{"compound": "VScC2", "space_group": "R-3m", "system": "(11-20)-oriented surface, 7.7 Å thick", "method": "DFT-PBE", "surface energy [J/m2]": 2.53}
{"compound": "CrNbGe", "space_group": "P-62m", "system": "(10-10)-oriented surface, 17.4 Å thick", "method": "DFT-PBEsol", "remark": "doubtful", "surface energy [J/m2]": 2.77}
{"compound": "hexagonal NbSi2", "system": "(0001)-oriented surface, 4.4 Å thick", "method": "PET-OMat-S (machine-learned potential)", "remark": "doubtful", "surface energy [J/m2]": 1.89}
{"compound": "SnPb2Hg", "space_group": "Cm", "system": "(010)-oriented surface, 6.8 Å thick", "method": "DFT-PBE", "remark": "doubtful: it includes the strain energy of another functional's geometry", "surface energy [J/m2]": 0.25}
{"compound": "Fe4Cr", "space_group": "C2/m", "system": "(100)-oriented surface, 17.2 Å thick", "method": "DFT-PBE", "remark": "doubtful: it includes the strain energy of another functional's geometry", "surface energy [J/m2]": 2.79}
{"compound": "fcc Ti", "system": "(111)-oriented surface, 9.5 Å thick", "method": "DFT-PBE", "surface energy [J/m2]": 1.85, "expt.": "Ti (P63/mmc): mean surface energy = 1.7 J/m²"}
{"compound": "WMnCo2P2", "space_group": "Pmn21", "system": "(100) surface, 3.5 Å film", "method": "DFT-PBEsol", "surface energy [J/m2]": 2.52}
{"compound": "BeGeAs2", "space_group": "R3m", "system": "(11-20)-oriented surface, 7.7 Å thick", "method": "DFT-PBE", "surface energy [J/m2]": 0.70}
{"compound": "Al3CoRhRu", "space_group": "Amm2", "system": "(010)-oriented surface, 8.3 Å thick", "method": "DFT-r2SCAN", "surface energy [J/m2]": 2.48}
{"compound": "AgAu5", "space_group": "C2/m", "system": "(110)-oriented surface, 8.2 Å thick", "method": "DFT-PBEsol", "surface energy [J/m2]": 1.29}
{"compound": "D0a AlCu3", "system": "(100)-oriented surface, 4.2 Å thick", "method": "PET-OMat-S (machine-learned potential)", "surface energy [J/m2]": 1.33}
{"compound": "ZrHfS4", "space_group": "P21/m", "system": "(010)-oriented surface, 3.8 Å thick", "method": "DFT-PBEsol", "surface energy [J/m2]": 0.45}
{"compound": "D023 Al3Hf", "system": "(100)-oriented surface, 7.9 Å thick", "method": "DFT-PBE", "remark": "doubtful: it includes the strain energy of another functional's geometry", "surface energy [J/m2]": 1.69}
{"compound": "CuBaO2", "space_group": "Cmcm", "system": "(001)-oriented surface, 6.0 Å thick", "method": "MACE-MPA-0 (machine-learned potential)", "surface energy [J/m2]": 0.63}
{"compound": "Ta2Se", "space_group": "P4/nmm", "system": "(100)-oriented surface, 8.4 Å thick", "method": "rev-vdW-DF2", "remark": "doubtful: it includes the strain energy of another functional's geometry", "surface energy [J/m2]": 2.04}
{"compound": "Nb2Zr", "space_group": "Fmmm", "system": "(010)-oriented surface, 4.9 Å thick", "method": "DFT-PBEsol", "remark": "doubtful: it includes the strain energy of another functional's geometry", "surface energy [J/m2]": 1.94}
{"compound": "B4 ZnO", "system": "(10-10)-oriented surface, 11.2 Å thick", "method": "WC", "remark": "doubtful: it includes the strain energy of another functional's geometry", "surface energy [J/m2]": 0.99}
{"compound": "CdMg3", "space_group": "Pm-3m", "system": "(111)-oriented surface, 10.2 Å thick", "method": "MACE-MPA-0 (machine-learned potential)", "surface energy [J/m2]": 0.53}
{"compound": "Ge2STe", "space_group": "Cm", "system": "(010)-oriented surface, 8.1 Å thick", "method": "DFT-PBEsol", "remark": "doubtful: it includes the strain energy of another functional's geometry", "surface energy [J/m2]": 0.39}
{"compound": "ZnMg2O3", "space_group": "P21/m", "system": "(100)-oriented surface, 15.3 Å thick", "method": "PBEsol+D3(BJ)", "remark": "doubtful: it includes the strain energy of another functional's geometry", "surface energy [J/m2]": 3.73}
{"compound": "Pb2SSe", "space_group": "R-3m", "system": "(11-20)-oriented surface, 6.4 Å thick", "method": "revPBE", "remark": "doubtful: it includes the strain energy of another functional's geometry", "surface energy [J/m2]": 0.40}
{"compound": "Hg2Cd3SeTe4", "space_group": "I-4m2", "system": "(100)-oriented surface, 7.0 Å thick", "method": "DFT-PBE", "surface energy [J/m2]": 0.19}
{"compound": "MnP-type NiSi", "system": "(001)-oriented surface, 8.3 Å thick", "method": "MACE-MPA-0 (machine-learned potential)", "surface energy [J/m2]": 1.88}
{"compound": "B11 AgTi", "system": "(110)-oriented surface, 6.1 Å thick", "method": "PET-OMat-S (machine-learned potential)", "surface energy [J/m2]": 1.49}